Formula	System	Functional	Remark	Result
low-density amorphous InGaZnO4 (4.75 g/cm³)	Zn atom (bonded to 4 O; 3.86 Å from the defect) at an O vacancy (charge 0; the missing O was bonded to 1 In and 1 Ga; nearest metals In at 1.6 Å, Ga at 1.6 Å, In at 3.2 Å, Zn at 3.6 Å and Ga at 3.8 Å)	r²SCAN	such values missed their lab check; a learned potential made the glass	⁶⁷Zn NQCC (C_Q) 22.5 MHz; asymmetry parameter η of the electric field gradient tensor 0.09
amorphous oxide of In and Zn in the atomic ratio 1:3	Zn atom (bonded to 5 O; to 4 O without the defect; 2.43 Å from the defect) at interstitial H (charge -1; as a hydroxyl; nearest metals Zn at 2.2 Å, Zn at 2.3 Å, Zn at 2.4 Å, Zn at 2.6 Å and In at 2.8 Å)	r²SCAN	such values missed their lab check; a learned potential made the glass; it may ionize in a larger cell; metals trap two of the electrons, and in HSE06 such forms are almost never as stable as charge +1	⁶⁷Zn NQCC (C_Q) 14.7 MHz; asymmetry parameter η of the electric field gradient tensor 0.27
amorphous In-Ga-Zn-O (In:Ga:Zn = 1:3:2)	Zn atom (bonded to 5 O; 3.60 Å from the defect) at an O vacancy holding one H (charge -1; as H on metal; the missing O was bonded to 2 Ga and 1 Zn; nearest metals Zn at 1.2 Å, Ga at 1.8 Å, Ga at 2.2 Å, Zn at 3.1 Å and Zn at 3.6 Å)	LAK on r2SCAN geometries	such values missed their lab check; a learned potential made the glass; metals trap two of the electrons, and in HSE06 such forms are almost never as stable as charge +1; includes a lasting rearrangement of the glass; the sign means little, as η is near 1	⁶⁷Zn NQCC (C_Q) -14.0 MHz
amorphous In-Ga-Zn-O (In:Ga:Zn = 1:1:4)	Zn atom (bonded to 5 O at 1.98 to 2.25 Å), quenched, defect-free, sample ID 4	r²SCAN	such values missed their lab check; a learned potential made the glass	⁶⁷Zn NQCC (C_Q) 29.6 MHz; asymmetry parameter η of the electric field gradient tensor 0.45